First-principles data

Calculations on the (112̄0) facet of SrAl (space group R3̄m) (t_film = 11.2 Å) with r²SCAN yield a mean distance to the closest neighbouring atom of 2.979 Å, a film thickness measured between the outermost atomic centers of 9.099 Å and a minimum atomic pair distance r_min of 2.539 Å. Calculations on a (110)-oriented slab of BaSr₂Zn (roughly 8 angstroms thick, using the ordered phase's crystallographic axes, outermost barium atoms replaced by potassium) with PBEsol yield a mean distance to the closest neighbouring atom of 3.535 Å, a height difference Δz between the highest and lowest atoms of 7.031 Å and a minimum distance d_min from a substitution site to any atom in the rest of the slab of 4.436 Å. With r²SCAN, we obtain for the (001) facet of SrPtIn (space group P2₁3) (t_film = 3.5 Å) a mean distance to the closest neighbouring atom of 2.711 Å, a film thickness measured between the outermost atomic centers of 2.329 Å and a minimum atomic pair distance r_min of 2.613 Å. Calculations on a (001)-oriented slab of LaPd₄Sn₆ (roughly 10 angstroms thick, using the ordered phase's crystallographic axes, outermost tin atoms replaced by lead) with PBEsol yield a mean distance to the closest neighbouring atom of 2.694 Å, a height difference Δz between the highest and lowest atoms of 9.427 Å and a minimum distance d_min from a substitution site to any atom in the rest of the slab of 2.858 Å. With r²SCAN, we obtain for the (112̄0) facet of KMnVF₆ (space group P312) (t_film = 5.5 Å) a mean distance to the closest neighbouring atom of 1.953 Å, a film thickness measured between the outermost atomic centers of 4.797 Å and a minimum atomic pair distance r_min of 1.807 Å. Calculations on the (100) facet of NaMg₂InSe₄ (space group I4̄2m) (t_film = 15.6 Å) with HSE06 yield a mean distance to the closest neighbouring atom of 2.574 Å, a film thickness measured between the outermost atomic centers of 15.58 Å and a minimum atomic pair distance r_min of 2.439 Å. With r²SCAN, we obtain for the (001) facet of SrPt₂As₂ (space group P2₁/c) (t_film = 13.3 Å) a mean distance to the closest neighbouring atom of 2.612 Å, a film thickness measured between the outermost atomic centers of 11.61 Å and a minimum atomic pair distance r_min of 2.434 Å. Calculations on the (112̄0) facet of La₂RhPtP₂ (space group P6̄m2) (t_film = 6.2 Å) with r²SCAN yield a mean distance to the closest neighbouring atom of 2.565 Å, a film thickness measured between the outermost atomic centers of 4.425 Å and a minimum atomic pair distance r_min of 2.232 Å. Calculations on the (010) facet of Cd₂HgTe₃ (space group Cc) (t_film = 20.7 Å) with HSE06 yield a mean distance to the closest neighbouring atom of 2.811 Å, a film thickness measured between the outermost atomic centers of 18.96 Å and a minimum atomic pair distance r_min of 2.769 Å. With r²SCAN, we obtain for the (111) surface of Ba6Sr2Pd (space group Fm-3m) (7.2 Å film) a mean distance to the closest neighbouring atom of 3.379 Å, a film thickness measured between the outermost atomic centers of 3.474 Å and a minimum atomic pair distance r_min of 3.113 Å. With r²SCAN, we obtain for the (101) facet of PtSn₄ (space group P4/nbm) (t_film = 8.5 Å) a mean distance to the closest neighbouring atom of 2.719 Å, a film thickness measured between the outermost atomic centers of 7.050 Å and a minimum atomic pair distance r_min of 2.662 Å. Calculations on the (100) facet of V₂MoO₆ (space group P4₂/mnm) (t_film = 4.7 Å) with r²SCAN yield a mean distance to the closest neighbouring atom of 1.787 Å, a film thickness measured between the outermost atomic centers of 4.605 Å and a minimum atomic pair distance r_min of 1.772 Å. Calculations on the (100) facet of Mg₂Zn₂Al (space group P4/mbm) (t_film = 6.6 Å) with r²SCAN yield a mean distance to the closest neighbouring atom of 2.595 Å, a film thickness measured between the outermost atomic centers of 5.164 Å and a minimum atomic pair distance r_min of 2.488 Å. Calculations on the (100) surface of CuMoO4-III (space group P-1) (9.3 Å film) with r²SCAN (remark: not the ground state) yield a mean distance to the closest neighbouring atom of 1.781 Å, a film thickness measured between the outermost atomic centers of 9.920 Å and a minimum atomic pair distance r_min of 1.706 Å. With HSE06, we obtain for the (100) facet of BaLaNO (space group Pca2₁) (t_film = 11.1 Å) a mean distance to the closest neighbouring atom of 2.359 Å, a film thickness measured between the outermost atomic centers of 8.644 Å and a minimum atomic pair distance r_min of 2.151 Å. Calculations on the (110) facet of TaV₂Ru (space group F4̄3m) (t_film = 8.6 Å) with r²SCAN yield a mean distance to the closest neighbouring atom of 2.549 Å, a film thickness measured between the outermost atomic centers of 6.551 Å and a minimum atomic pair distance r_min of 2.483 Å. Calculations on the (001) facet of CaNi₄Sn₆ (space group I4̄2m) (t_film = 9.4 Å) with r²SCAN yield a mean distance to the closest neighbouring atom of 2.602 Å, a film thickness measured between the outermost atomic centers of 8.947 Å and a minimum atomic pair distance r_min of 2.444 Å. With HSE06, we obtain for the (11-20) surface of BaAgP (space group P63/mmc) (4.4 Å film) a mean distance to the closest neighbouring atom of 2.710 Å, a film thickness measured between the outermost atomic centers of 2.221 Å and a minimum atomic pair distance r_min of 2.437 Å. With PBEsol, we obtain for the (100) facet of MnCo (space group Pmma) (t_film = 11.6 Å) a mean distance to the closest neighbouring atom of 2.346 Å, a film thickness measured between the outermost atomic centers of 9.624 Å and a minimum atomic pair distance r_min of 2.304 Å. With r²SCAN, we obtain for the (110) facet of Ti₂Pd₂AlSb (space group I4̄2d) (t_film = 8.5 Å) a mean distance to the closest neighbouring atom of 2.535 Å, a film thickness measured between the outermost atomic centers of 6.896 Å and a minimum atomic pair distance r_min of 2.490 Å. With r²SCAN, we obtain for the (10-10) surface of Ti2AlN (space group P63/mmc) (5.1 Å film) a mean distance to the closest neighbouring atom of 2.196 Å, a film thickness measured between the outermost atomic centers of 5.969 Å and a minimum atomic pair distance r_min of 2.011 Å. Calculations on the (100) facet of CaCoSi (space group P4/nmm) (t_film = 5.8 Å) with r²SCAN yield a mean distance to the closest neighbouring atom of 2.434 Å, a film thickness measured between the outermost atomic centers of 4.571 Å and a minimum atomic pair distance r_min of 2.211 Å. With PBEsol, we obtain for a (100)-oriented slab of CeCu₂Si₂ (ca. 8 Å thick, outermost cerium exchanged for lanthanum) a mean distance to the closest neighbouring atom of 2.476 Å, a height difference Δz between the highest and lowest atoms of 6.197 Å and a minimum distance d_min from a substitution site to any atom in the rest of the slab of 3.122 Å. With PBEsol, we obtain for a (101̄0)-oriented slab of Sc₃NiAl₃Si₂ (roughly 11 angstroms thick, using the ordered phase's crystallographic axes, outermost scandium atoms replaced by magnesium) a mean distance to the closest neighbouring atom of 2.570 Å, a height difference Δz between the highest and lowest atoms of 10.06 Å and a minimum distance d_min from a substitution site to any atom in the rest of the slab of 2.641 Å.